Simulation summary

LaYSc2Sb2 (space group Imma)
functional: WC
DOS within ~0.4 eV of EF: 1.085 states/eV per atom

AlAsO4 (space group F-43m)
functional: GW (G0W0 from HSE06)
computed band-gap energy: 8.68 eV

Ge3C (space group P-3m1)
functional: HSE06
computed band-gap energy: 0.00 eV

ScTa3Zr2 (space group P-62m)
functional: r2SCAN+SOC
formation energy per atom: 0.24 eV per atom

InGaAlSbP4 (space group Pm)
functional: PET-OMat-S (machine-learned potential)
largest normal-mode wavenumber at the simulation cell's Brillouin-zone center: 392.2 cm^-1

α-RbN3
functional: DD-PBE0
computed band-gap energy: 7.59 eV

MgZn2CdS2Se2 (space group Pm)
functional: DSH
computed band-gap energy: 3.25 eV

beta-PbO2 (space group P42/mnm), +0.75% uniaxial strain along [100]
functional: MACE-MPA-0 (machine-learned potential)
lowest q = 0 optical phonon frequency ν_opt (minus sign if imaginary): 69.41 cm^-1

TaVGe (space group P4/nmm)
functional: PET-OMAD-S (machine-learned potential)
lowest q = 0 optical phonon frequency ν_opt (minus sign if imaginary): 69.85 cm^-1

V2CN (space group P-6m2)
functional: PET-OMat-S (machine-learned potential)
formation energy per atom: -0.76 eV per atom

Al3GaSb2Bi2 (space group Fmm2)
functional: r2SCAN
remark: doubtful
electron band mass: 0.11 m0

LaAu5 (space group P6/mmm)
functional: r2SCAN+D3(BJ)
DOS within ~0.2 eV of EF: 0.494 states/eV per atom